Al self-diffusion along the coincidence interface of Al(111) with N-terminated TiN(111), matched at 13:12 surface cells, rotated by 16.1°, TiN strained by -1.7% and -1.7%
functional: DFT-PBEsol
remark: the same calculation in r2SCAN missed its lab check; an idealized interface; may depend on the cell's width; the interface's composition is only metastable; the clean interface may be only metastable
E_f(V_Al): -0.53 eV